First-principles data

compound	case	method	remark	result
defective TiO2 (structure type α-PbO2) with 1 O missing and 2 Ti substituted by Lu in 12 f.u.	lowest arrangement found, stress-free, space group P1	HSE06 on r2SCAN+rVV10 geometries	not checked against measurements; the α-PbO2-type cell is partly reconstructed; the α-PbO2-type cell's phonons weren't tested; 4f levels left out	computed band gap 4.3 eV
monoclinic Hf0.5Zr0.5O2, space group P21/c, with C substituted on 3.12% of the cation sublattice	stress-free, one quasi-random Zr16Hf15CO64 cell	HSE06 on r2SCAN+rVV10 geometries	not checked against measurements	computed band gap (counting any defect levels) 5.3 eV
antipolar orthorhombic Hf0.5Zr0.5O2 (Pbca) with 3.12% of the cations replaced by Ta and 1.56% of the anions by N	stress-free, one quasi-random Zr16Hf15TaO63N cell	HSE06 on r2SCAN+rVV10 geometries	not checked against measurements	computed band gap (counting any defect levels) 5.1 eV
Al-doped rutile TiO2 with 2 Al replacing Ti and 1 O vacancy per 8 formula units	lowest arrangement found, (110) film strained 50% of the way to the lattice of IrO2, space group Cm	DD-PBE0 on r2SCAN+rVV10 geometries	not checked against measurements	computed band gap 3.8 eV